DFT results

PET-MAD-S 1.6 (machine-learned potential) run on C3NbVW (space group #107), under uniaxial strain of +0.5% in the [100] direction finished: lowest optical phonon at the zone centre (negative if imaginary) = 59.81 cm⁻¹
SevenNet-l3i5 (machine-learned potential) run on CNV2W2 (space group #119) finished: lowest optical phonon at the zone centre (negative if imaginary) = 78.28 cm⁻¹
rev-vdW-DF2 run on Ge3S4Se2 (space group C2/m) finished: lowest optical phonon at the zone centre (negative if imaginary) = 57.85 cm⁻¹
EAM (force field) run on FePdPt2 (space group #123), under uniaxial strain of -1.5% in the [110] direction finished: lowest optical phonon at the zone centre (negative if imaginary) = 109.3 cm⁻¹
r2SCAN+D3(BJ) run on CCuNSe (space group #186), at the lattice parameters of CuCNS finished: lowest optical phonon at the zone centre (negative if imaginary) = -33.60 cm⁻¹, mean electronic relative permittivity = 5.133, long-wavelength refractive index (mean over directions) = 2.266, birefringence (extraordinary less ordinary index) = 0.536
PBEsol run on MgAl2B2O7 (space group R32) finished: lowest optical phonon at the zone centre (negative if imaginary) = 54.12 cm⁻¹, mean electronic relative permittivity = 2.530, mean lattice thermal conductivity at 300 K = 6.169 W/(m K), lattice thermal conductivity across the c axis at 300 K = 5.777 W/(m K), lattice thermal conductivity along the c axis at 300 K = 6.952 W/(m K), mean lattice thermal conductivity at 300 K with a single isotope of each element = 6.191 W/(m K)
PBEsol run on TiRh7 (space group Fm-3m), +2% biaxial strain in the (001) plane finished: lowest optical phonon at the zone centre (negative if imaginary) = 110.1 cm⁻¹
r2SCAN run on Ca4O10Zr3 (space group #139) finished: lowest optical phonon at the zone centre (negative if imaginary) = -166.4 cm⁻¹
r2SCAN+D3(BJ) run on PdSnS4 (space group C2/m) finished: lowest optical phonon at the zone centre (negative if imaginary) = 111.7 cm⁻¹
r2SCAN run on TiAs2 (space group P6422) finished: lowest optical phonon at the zone centre (negative if imaginary) = -26.04 cm⁻¹
PBEsol run on Ni2Rh3 (space group #12) finished: lowest optical phonon at the zone centre (negative if imaginary) = 162.4 cm⁻¹
PBEsol run on Ag2Pt3 (space group #164) finished: lowest optical phonon at the zone centre (negative if imaginary) = 33.21 cm⁻¹
r2SCAN run on CrIr3Mn3V (space group #187), under uniaxial strain of -1% in the [11-20] direction finished: lowest optical phonon at the zone centre (negative if imaginary) = -67.26 cm⁻¹
PBEsol run on inverse Heusler CoFe2Si (space group #216) finished: lowest optical phonon at the zone centre (negative if imaginary) = 268.0 cm⁻¹
PBEsol run on Cu2MnS3SiTe (space group #8) (remark: not the ground state) finished: lowest optical phonon at the zone centre (negative if imaginary) = 50.93 cm⁻¹
r2SCAN run on Cu2IrMn (space group #139) finished: lowest optical phonon at the zone centre (negative if imaginary) = 151.3 cm⁻¹